DFT results

We ran ωB97X-D3(BJ) on the gas-phase formation of TaH2(CH3)Cl2 and BH2CH3 from TaH(CH3)2Cl2 and BH3 via ligand exchange and found that its ΔSTS (298 K, 1 bar, singlet, step 2 of 2, vs. separated reactants) is -181.1 J/(mol K) and its change in zero-point energy from the free reactants to the transition state of step 2 of 2 on the singlet surface is 25.7 kJ mol⁻¹. When gas-phase H2S activation by Rh(CH2CHCH2)(CO) through oxidative addition to yield RhH(CH2CHCH2)(SH)(CO) is calculated with ωB97X-D3(BJ), the ΔS‡ at 298 K and 1 bar, singlet, vs. separated reactants is -160.7 J/(mol K) and the zero-point contribution to the transition-state enthalpy relative to the separated reactants, singlet path is 4.3 kJ mol⁻¹.